First-principles data

| Compound | Space group | Method | Heat of formation [eV per atom] | measured |
|---|---|---|---|---|
| TlF | Fm-3m | optB86b-vdW | -1.75 | formation enthalpy = -326 kJ/mol (NaCl type) |
| LiIn$_2$SbO$_6$ | Pmn2$_1$ | r2SCAN | -1.87 | - |
| KHTeO$_3$ | P2$_1$ | r2SCAN | -1.33 | - |
| Hf$_2$TiCS$_2$ | R3m | r2SCAN | -1.53 | - |
| BiF$_4$ | Cmcm | r2SCAN+rVV10 | -2.13 | - |
| LaNiSi | I4$_1$md | r2SCAN+rVV10 | -0.73 | - |
| Ti$_3$O$_2$S$_4$ | C2/m | r2SCAN | -2.07 | - |
| Mo$_2$CoP$_3$ | P6$_3$/mmc | r2SCAN | -0.65 | - |
| Li$_4$Zn$_3$O$_5$ | C2 | HSE06 | -1.69 | - |
| Ca$_5$Ti$_2$Sb$_6$ | Pbam | r2SCAN | -0.94 | - |
| Ba$_3$BiBr$_3$ | Pm-3m | r2SCAN+rVV10 | -2.01 | - |
| Hf$_2$Ag | I4/mmm | r2SCAN | -0.10 | - |
| NaNbBr$_2$Cl$_6$ | P-1 | optB86b-vdW | -1.25 | - |
| ScTi$_2$O$_4$ | I4/mmm | r2SCAN | -3.14 | - |
| PrZr$_3$F$_{15}$ | R3m | r2SCAN | -4.11 | - |
| YCuZnSb2 | P3m1 | r2SCAN | -0.52 | - |
| LaLu$_5$RhAg$_3$ | P4mm | r2SCAN | -0.36 | - |
| BaGaSi | P-6m2 | rev-vdW-DF2 | -0.50 | - |
| ScAlMoO$_6$ | Pbcn | r2SCAN+U | -2.86 | - |
| TbTl | Cmcm | r2SCAN | -0.49 | - |
| tetragonal ordered Hf0.5Ti0.5Ga | P4/mmm, #123 | PBE | -0.41 | - |
| MgSO$_4$ | Cmcm | r2SCAN+rVV10 | -2.18 | formation enthalpy = -1284.9 kJ/mol, or -2.2195 eV/atom (298 K) |
| Sc$_2$PtAuSb$_2$ | P-4m2 | r2SCAN | -0.95 | - |
| Ti4N5 | I4/m | PBEsol | -1.65 | - |
| Cu$_3$Se$_2$ | P-42$_1$m | rev-vdW-DF2 | -0.12 | formation enthalpy = -96.8 kJ/mol (298.15 K, mean of direct synthesis calorimetry and electrochemical cell results) |
| MoO3 | P21 | HSE06+D3 | -1.83 | MoO3 (orthorhombic, Pnma): formation enthalpy = -745 kJ/mol, or -1.93 eV/atom (298 K) |
| Rb$_2$U$_2$O$_7$ | P2$_1$/c | r2SCAN | -3.05 | Rb2U2O7 (phase not stated): formation enthalpy = -3232 kJ/mol, or -3.0452 eV/atom (298.15 K, solution calorimetry) |
| KSe | P-62m | r2SCAN | -1.12 | - |
| LiCu$_9$Zn$_7$Al$_2$ | R3m | r2SCAN | -0.15 | - |
| cubic perovskite BaNbO$_3$ | Pm-3m | PBE0 | -2.91 | - |
| Rh2IrPt4Cu2 | I4/mmm | r2SCAN+rVV10 | -0.09 | - |
| half-Heusler LiMgP | F-43m | r2SCAN | -0.90 | - |